At the r²SCAN+rVV10 level, the short-circuited Pt(110)/Pca2_1-ZrO₂(001)/Pt(110) heterostructure (8 cation planes thick, fcc Pt strained to fit the film, abrupt single-domain model, polarization counted from cubic fluorite, polarized from bottom to top, with one O moved from the film's outermost layer into the electrode at the bottom interface, one per 80 Å², neutral cell) (remark: not checked against measurements; the electrode is strained by up to 5.3%; an electrode reconstructed; the defect may be spread over several sites) shows a Bader electron transfer ΔN (defect → bottom-electrode atoms) of 0.06, an electrons transferred from defect to top-electrode atoms (Bader) of -0.01, a q_Bader of the moved O of -0.80 e and a distance the moved O sits past the electrode's first metal plane of 1.36 angstrom.